First-principles data

## Y4AgZn(101) slab (P4/mmm, no. 123), 10.2 Å film
rev-vdW-DF2 results
remark: doubtful: it includes the strain energy of another functional's geometry
surface energy per unit area: 1.34 J/m2

## SrCaHgP2 (Cmc21), (110) surface, 12.3 Å film
HSE06 hybrid DFT results
surface energy per unit area: 0.94 J/m2